First-principles data

Calculations on orthorhombic TiAu4Al (Cmmm) with r2SCAN yield a reflectance at 450 nm of 48 %, a reflectance at 550 nm of 51 %, a reflectance at 633 nm of 56 % and a reflectance at 650 nm of 56 %.
Calculations on tetragonal ScZrZn2 (P4/mmm) with r2SCAN yield a reflectance at 450 nm of 51 %, a reflectance at 550 nm of 53 %, a reflectance at 633 nm of 53 % and a reflectance at 650 nm of 53 %.
Calculations on Sr2Cu2Si (C2/c) with r2SCAN yield a reflectance at 450 nm of 50 %, a reflectance at 550 nm of 53 %, a reflectance at 633 nm of 57 % and a reflectance at 650 nm of 56 %.
Calculations on rhombohedral Sr3Rh7Zn2 (R-3m) with r2SCAN yield a reflectance at 450 nm of 60 %, a reflectance at 550 nm of 65 %, a reflectance at 633 nm of 68 % and a reflectance at 650 nm of 68 %.
Calculations on tetragonal Sc4Mg3Au (P4/mmm) with r2SCAN yield a reflectance at 450 nm of 53 %, a reflectance at 550 nm of 54 %, a reflectance at 633 nm of 54 % and a reflectance at 650 nm of 54 %.
Calculations on tetragonal InGa6 (P4/nbm) with r2SCAN yield a reflectance at 450 nm of 86 %, a reflectance at 550 nm of 86 %, a reflectance at 633 nm of 86 % and a reflectance at 650 nm of 85 %.
With r2SCAN, we obtain for Y3Ni3Ga8 (C2/m) a reflectance at 450 nm of 51 %, a reflectance at 550 nm of 54 %, a reflectance at 633 nm of 58 % and a reflectance at 650 nm of 58 %.
With r2SCAN, we obtain for Mg3In5 (I4/mmm) a reflectance at 450 nm of 87 %, a reflectance at 550 nm of 87 %, a reflectance at 633 nm of 86 % and a reflectance at 650 nm of 86 %.
Calculations on cubic ScNiPtIn (F-43m) with r2SCAN yield a reflectance at 450 nm of 41 %, a reflectance at 550 nm of 44 %, a reflectance at 633 nm of 52 % and a reflectance at 650 nm of 54 %.
Calculations on Ni12Pd2Si7 (P-6) with r2SCAN yield a reflectance at 450 nm of 50 %, a reflectance at 550 nm of 53 %, a reflectance at 633 nm of 54 % and a reflectance at 650 nm of 54 %.
With r2SCAN, we obtain for monoclinic Ni2Cu8Zn (C2/m) a reflectance at 450 nm of 59 %, a reflectance at 550 nm of 63 %, a reflectance at 633 nm of 66 % and a reflectance at 650 nm of 66 %.
With r2SCAN, we obtain for tetragonal Zr3Si (I4/mmm) a reflectance at 450 nm of 48 %, a reflectance at 550 nm of 52 %, a reflectance at 633 nm of 58 % and a reflectance at 650 nm of 58 %.
Calculations on hexagonal TmZnGa (P6_3/mmc) with r2SCAN yield a reflectance at 450 nm of 39 %, a reflectance at 550 nm of 48 %, a reflectance at 633 nm of 60 % and a reflectance at 650 nm of 61 %.
Calculations on rhombohedral Zn6InGa12 (R-3m) with r2SCAN yield a reflectance at 450 nm of 87 %, a reflectance at 550 nm of 87 %, a reflectance at 633 nm of 88 % and a reflectance at 650 nm of 88 %.
Calculations on cubic Sc7Sb (Fm-3m) with r2SCAN yield a reflectance at 450 nm of 52 %, a reflectance at 550 nm of 51 %, a reflectance at 633 nm of 56 % and a reflectance at 650 nm of 55 %.
With r2SCAN, we obtain for tetragonal Mg4Zn3 (I4/mmm) a reflectance at 450 nm of 88 %, a reflectance at 550 nm of 86 %, a reflectance at 633 nm of 87 % and a reflectance at 650 nm of 86 %.
With r2SCAN, we obtain for trigonal La2Au2SnSi (P3m1) a reflectance at 450 nm of 44 %, a reflectance at 550 nm of 43 %, a reflectance at 633 nm of 49 % and a reflectance at 650 nm of 50 %.
With r2SCAN+rVV10, we obtain for tetragonal AgSn4Te5 (I4/mmm) a reflectance at 450 nm of 68 %, a reflectance at 550 nm of 70 %, a reflectance at 633 nm of 68 % and a reflectance at 650 nm of 68 %.
With r2SCAN, we obtain for tetragonal Ti2Ir (I4/mmm) a reflectance at 450 nm of 56 %, a reflectance at 550 nm of 61 %, a reflectance at 633 nm of 57 % and a reflectance at 650 nm of 57 %.
Calculations on tetragonal CaIrPtGa2 (P4/nmm) with r2SCAN yield a reflectance at 450 nm of 53 %, a reflectance at 550 nm of 61 %, a reflectance at 633 nm of 64 % and a reflectance at 650 nm of 64 %.
With r2SCAN, we obtain for hexagonal AgMnS2 (P6_3/mmc) a reflectance at 450 nm of 34 %, a reflectance at 550 nm of 31 %, a reflectance at 633 nm of 27 % and a reflectance at 650 nm of 27 %.
Calculations on orthorhombic YB2C (Pbam) with r2SCAN yield a reflectance at 450 nm of 28 %, a reflectance at 550 nm of 32 %, a reflectance at 633 nm of 40 % and a reflectance at 650 nm of 41 %.
Calculations on tetragonal YNb2Ga4 (I4/mmm) with r2SCAN yield a reflectance at 450 nm of 47 %, a reflectance at 550 nm of 48 %, a reflectance at 633 nm of 46 % and a reflectance at 650 nm of 46 %.
Calculations on SrNi2P4 (I4/mmm) with r2SCAN yield a reflectance at 450 nm of 39 %, a reflectance at 550 nm of 41 %, a reflectance at 633 nm of 43 % and a reflectance at 650 nm of 42 %.
Calculations on Sc4MnGa3 (R-3m) with r2SCAN yield a reflectance at 450 nm of 51 %, a reflectance at 550 nm of 51 %, a reflectance at 633 nm of 49 % and a reflectance at 650 nm of 49 %.
Calculations on Ti2Ir5Pt (Pbam) with r2SCAN yield a reflectance at 450 nm of 65 %, a reflectance at 550 nm of 62 %, a reflectance at 633 nm of 60 % and a reflectance at 650 nm of 59 %.
With r2SCAN, we obtain for monoclinic Zr3PtGa3 (C2/m) a reflectance at 450 nm of 44 %, a reflectance at 550 nm of 48 %, a reflectance at 633 nm of 51 % and a reflectance at 650 nm of 51 %.
Calculations on TaGeSi (P4/nmm) with r2SCAN yield a reflectance at 450 nm of 48 %, a reflectance at 550 nm of 44 %, a reflectance at 633 nm of 41 % and a reflectance at 650 nm of 40 %.
With r2SCAN, we obtain for Ti10Al3Sb3 (P-62m) a reflectance at 450 nm of 42 %, a reflectance at 550 nm of 53 %, a reflectance at 633 nm of 58 % and a reflectance at 650 nm of 59 %.
With r2SCAN, we obtain for ReBe22 (Fd-3m) a reflectance at 450 nm of 47 %, a reflectance at 550 nm of 54 %, a reflectance at 633 nm of 55 % and a reflectance at 650 nm of 56 %.
Calculations on monoclinic Pd8Ga2Si (C2/m) with r2SCAN yield a reflectance at 450 nm of 50 %, a reflectance at 550 nm of 57 %, a reflectance at 633 nm of 59 % and a reflectance at 650 nm of 59 %.
Calculations on tetragonal VCo9Al2 (P4/mmm) with r2SCAN yield a reflectance at 450 nm of 56 %, a reflectance at 550 nm of 59 %, a reflectance at 633 nm of 65 % and a reflectance at 650 nm of 66 %.